{"formula": "Pr2MgNiO6", "sg": "R-3", "case": "element: Ni", "xc": "PBEsol, harmonic", "lowest optical phonon at Γ (negative if imaginary) by PBEsol [cm⁻¹]": 78, "highest phonon at Γ without the LO shift by PBEsol [cm⁻¹]": 692, "lowest phonon among the waves that double the cell (negative if imaginary) by PBEsol [cm⁻¹]": 73, "most imaginary phonon (negative, or 0 if there is none) by PBEsol [cm⁻¹]": 0, "top of the phonon spectrum by PBEsol [cm⁻¹]": 708, "mean phonon frequency by PBEsol [cm⁻¹]": 349}
{"formula": "Li₅Ni₄GaTi₂O₁₂", "sg": "C2", "xc": "PBEsol, harmonic", "lowest optical phonon at Γ (negative if imaginary) by PBEsol [cm⁻¹]": 117, "highest phonon at Γ without the LO shift by PBEsol [cm⁻¹]": 663, "lowest phonon among the waves that double the cell (negative if imaginary) by PBEsol [cm⁻¹]": 66, "most imaginary phonon (negative, or 0 if there is none) by PBEsol [cm⁻¹]": 0, "top of the phonon spectrum by PBEsol [cm⁻¹]": 664, "mean phonon frequency by PBEsol [cm⁻¹]": 349}